{"formula": "Hf5Mn4Ru", "sg": "P4/mmm", "xc": "HISS", "remark": "doubtful: it relaxed to a cell whose proportions differ from the given one's by over 8%", "computed band gap [eV]": 0.00}
{"formula": "cubic Pd7Al", "sg": "Fm-3m", "xc": "PET-MAD-S 1.6 (machine-learned potential)", "volume [Å³/atom]": 14.7}
{"formula": "cubic SrNbSe3", "sg": "Pm-3m", "xc": "r²SCAN", "formation energy [eV/atom]": -1.26}
{"formula": "trigonal VHf3S4Te4", "sg": "P3m1", "xc": "rMS-RPBEl", "density of states within about 0.4 eV of the Fermi level [states/eV per atom]": 0.333, "spin polarisation near the Fermi level [%]": 34.15, "largest spin moment on one atom [μB]": 1.517}
{"formula": "tetragonal Lu3Co2Zn", "sg": "P4/mmm", "xc": "WC", "magnetic moment [μB/atom]": 0.09}
{"formula": "orthorhombic ordered HgS0.2Te0.8", "sg": "Imm2", "case": "+1% (010) biaxial strain", "xc": "r²SCAN", "energy relative to the unstrained cell [meV/atom]": 1.397, "mean in-plane stress, positive in tension [GPa]": 0.676}
{"formula": "MgBe3Ge4P8", "sg": "C2", "case": "-1.5% biaxial strain in the (001) plane", "xc": "HSE", "volume [Å³/atom]": 18.1}
{"formula": "V5Al", "sg": "C2/m", "xc": "PET-OMat-S (machine-learned potential)", "remark": "without LO-TO splitting", "highest zone-center phonon [cm-1]": 340}
{"formula": "tetragonal xenon tetrafluoride", "sg": "I4/m", "case": "at 8 GPa", "xc": "rVV10", "volume [Å³/atom]": 12.8}
{"formula": "orthorhombic SrCuCrS3", "sg": "Cmcm", "case": "spiral order, spins rotating in 120° steps", "xc": "GGA-PBEsol", "largest spin moment on one atom [μB]": 2.814, "energy relative to the parallel start [meV per Cr atom]": 17.52}
{"formula": "triclinic C18H14O2Se2", "sg": "P-1", "xc": "r2SCAN50", "computed band gap [eV]": 3.69}
{"formula": "tetragonal BaCu2O2", "sg": "I41/amd", "xc": "optB88-vdW", "hole mass (harmonic mean over directions) [m_e]": 0.920}